First-principles data

## CH3CH(CH3)OH(ad) → CH3C(CH3)OH(ad) + H(ad) on Cp/Rh(111) (Cp precoverage 1.9 × 10¹⁴ cm⁻²), in-plane cell area 1.57 nm²
harmonic transition-state theory on r2SCAN+rVV10//rev-vdW-DF2 results
remark: the same calculation in rev-vdW-DF2 missed its lab check on clean surfaces' barriers; any barrier to entering the layer is left out; the slab's lower magnetic state isn't used; may be too fast, as any rise to the separated fragments isn't counted
log10 of the reaction probability per collision from the gas (300 °C, if the layer doesn't block it): -1.9

## CH3CH2I(ads) → CH3CHI(ads) + H(ads) on Ru(0001) at an O precoverage of 9.8 nm⁻², in-plane cell area 1.02 nm²
harmonic transition-state theory on rev-vdW-DF2 results
remark: this method missed its lab check on clean surfaces' barriers; the layer rearranges into a higher form than its reference, and a lower one may exist; any barrier to entering the layer is left out
log10 of the reaction probability per collision from the gas (300 °C, if the layer doesn't block it): -4.8

## the reaction SiH3N(CH3)2* → SiH2N(CH3)2* + H* on Ni-terminated δ-Ni2Si(100) (axes b < a < c) precovered with 2.9 CH2CHCH2 per nm², 1.05 nm² cell
harmonic transition-state theory on RPBE//rev-vdW-DF2 results
remark: the layer rearranges into a higher form than its reference, and a lower one may exist; may be too fast, as any rise to the separated fragments isn't counted
log10 of the reaction probability per collision from the gas (300 °C, if the layer doesn't block it): -5.1

## reaction Ni(iPr-amd)2* → Ni(iPr-amd)* + iPr-amd* on Ni/Si-terminated NiSi(111) precovered with 3.9 CH3 per nm², 1.54 nm² cell, iPr-amd: N,N'-diisopropylacetamidinate
harmonic transition-state theory on rev-vdW-DF2 results
remark: this method missed its lab check on clean surfaces' barriers; the surface itself rearranges; the layer rearranges into a higher form than its reference, and a lower one may exist; a lower path may have been missed; any barrier to entering the layer is left out; may be too fast, as any rise to the separated fragments isn't counted
log10 of the reaction probability per collision from the gas (300 °C, if the layer doesn't block it): -5.2

## SiHCl3* → SiCl3* + H* on Si-terminated TaSi2(10-12) with 11.8 Si/nm² preadsorbed, in-plane cell area 1.53 nm²
harmonic transition-state theory on RPBE//rev-vdW-DF2 results
remark: may be too fast, as any rise to the separated fragments isn't counted
log10 of the reaction probability per collision from the gas (300 °C): -11.4

## H transfer to the surface (Si2H6* → SiH3SiH2* + H*) on the Si-terminated (112) slab of tetragonal MoSi2 with a preadsorbed F layer of 16.9 atoms nm⁻², in-plane cell area 1.24 nm²
harmonic transition-state theory on RPBE//rev-vdW-DF2 results
remark: the layer has a lower arrangement that the search missed; the surface itself rearranges; the layer rearranges into a higher form than its reference, and a lower one may exist; may include a further rebuilding of the surface
log10 of the reaction probability per collision from the gas (300 °C, if the layer doesn't block it): -21.8

## reaction Co(EtCp)2* → Co(cyclo[C(CHCH3)CHCHCHCH])(EtCp)* + H* on Si-terminated CoSi2(111) precovered with 5.4 Cl per nm², in-plane cell area 1.49 nm²
harmonic transition-state theory on rev-vdW-DF2 results
remark: this method missed its lab check on clean surfaces' barriers; may be too fast, as any rise to the separated fragments isn't counted
log10 of the reaction probability per collision from the gas (300 °C, if the layer doesn't block it): 0.0

## reaction Mo(CH2CHCH2)Cp(CO)2* → Mo(CH2CHCH2)(CO)2* + (Cp)* on Mo(110) precovered with 1.1 (Cp) per nm², in-plane cell area 1.75 nm²
harmonic transition-state theory on RPBE//rev-vdW-DF2 results
remark: the saddle has no imaginary mode on a rigid slab; a lower path may have been missed; DFT didn't follow the whole path; may be too fast, as any rise to the separated fragments isn't counted
log10 of the reaction probability per collision from the gas (300 °C, if the layer doesn't block it): -7.6